{"compound": "amorphous In-Ga-Zn-O (In:Ga:Zn = 2:3:1)", "system": "In atom (with a share of the trapped electrons; neighbours O at 2.18, 2.18 and 2.45 Å; nearest metal Zn at 2.77 Å; 3.02 Å from the defect) at interstitial H (charge -1; as a hydroxyl; nearest metals Zn at 2.3 Å, Ga at 2.5 Å, In at 2.7 Å, In at 3.0 Å and Ga at 3.1 Å)", "method": "r²SCAN", "remark": "a learned potential made the glass; it may ionize in a larger cell; metals trap two of the electrons, and in HSE06 such forms are almost never as stable as charge +1; includes a lasting rearrangement of the glass", "change in s-orbital occupation in the atomic sphere relative to the same atom in the defect-free structure": 0.31}